MgV10Cu7 (space group C2/m), (001) surface by the study of adsorption in HSE06 (starting from r²SCAN's structures) -> ΔE_O* (HSE06) 0.47 eV
Sr2CdP2O8 (space group R3, no. 146) by HSE06 -> calculated minimum direct band gap 4.96 eV, calculated SOC-corrected band gap 4.82 eV
Be7H4Te5 (space group P1) by r²SCAN+rVV10 -> bulk modulus K 49 GPa
ZnCuLiTe2 (space group R3m, no. 160) by r²SCAN -> modulus of rigidity 26 GPa, Young's modulus 67 GPa
Zr2Hf6Si7S3 (space group Cmcm, no. 63) by r²SCAN -> bulk modulus K 137 GPa
ScHf2Nb2Hg2B8 (space group P-3m1), (0001) surface by r²SCAN -> workfunction 4.63 eV
Li2CuGeS4 (space group I-42m) by r²SCAN -> V/N 19.4 Å³ per atom
Zn2Pd2NiSr5 (space group Cmcm, no. 63) by r²SCAN -> V/N 28.7 Å³ per atom
RbNaCa2I6 (space group C2/m) by r²SCAN+rVV10, for its lowest face -> E_surf 0.07 J m-2, ionisation potential (IP) of the facet 7.18 eV
Mo5Os4Ir15 (space group P-6m2), (0001) surface by RPBE -> ΔE_O (RPBE) -0.10 eV, ΔE_N (RPBE) -0.25 eV, DFT-RPBE ΔΔE_ads(N − O) -0.15 eV
9R-SiC, start: r²SCAN by GW (G0W0@r²SCAN) -> calculated VBM–CBM gap 3.56 eV [experiment: SiC (4H, P63mc): band gap = 3.28 eV (p-type)]
NaLaTi2O6 (space group C2/m) by a fit to the RPA's screening (on r²SCAN's bands) -> range-separation parameter μ 1.40 Å⁻¹
Zr9C3As4N3 (space group R3m, no. 160) by r²SCAN -> net magnetic moment μ 0.00 μB per atom
delafossite AlAgO2 (space group R-3m, no. 166) by HSE06 -> formation energy per atom -2.03 eV per atom
ZrMn2O6 (space group Pbcn, no. 60) by r²SCAN -> V/N 9.8 Å³ per atom
Fe2LuP2 (space group I4/mmm, no. 139) by r²SCAN -> bulk modulus K 181 GPa
ordered In0.5Ga0.25Al0.25N (space group R3m, no. 160) by the study of doping limits (r²SCAN+rVV10, against HSE06's band edges) -> p-type Fermi-level pinning energy above the valence-band maximum 0.67 eV, upper limit of the Fermi level under n-type doping, measured down from the CBM -1.74 eV
delafossite InCuO2 by r²SCAN -> formation energy per atom -1.33 eV per atom
Ni2Zr5Sb (space group I4/mcm, no. 140) by r²SCAN -> net magnetic moment μ 0.00 μB per atom
AlCa3As3 (space group Pnma, no. 62) by r²SCAN -> density 3.59 g/cm³, decomposition energy (negative if stable) -30 meV/atom, energy of cohesion 3.90 eV per atom
HfNb3S2 (space group Pmma) by r²SCAN+rVV10 -> net magnetic moment μ 0.00 μB per atom
ordered Zr3Ge0.5Si0.5(1 1 0) (space group P-4, no. 81) by r²SCAN -> workfunction 3.36 eV
NaLaTi2Bi2O2 (space group P4/nmm) by r²SCAN+rVV10, with faces that a learned potential relaxed and DFT didn't -> nanoparticle formation energy ΔEf at a size of 5 nm, using slab models relaxed only with a machine-learned interatomic potential -1.712 eV per atom
Pd2MgAs (space group Pnma, no. 62), H_i by r²SCAN -> binding energy Eb of one inserted H atom -0.14 eV, effective volume of one added hydrogen atom 2.5 Å^3, ΔM_tot of the cell on adding one H atom 0.00 μB